Simulation summary

Q: What does PBEsol on HSE06 geometries give for a tin dopant on a lanthanum site in hexagonal La2O3 (charge -2, spin 1/2, about C1 symmetry, nucleus: La with 7 O at 2.34 to 3.04 Å, 3.67 Å from the atom with the most spin) (remark: this charge is never the stable one; the isotropic part lacks core polarization)?
A: The isotropic ¹³⁹La hyperfine coupling a is 25.0 MHz and the axial ¹³⁹La hyperfine coupling b (A∥ = a + 2b) is 5.24 MHz.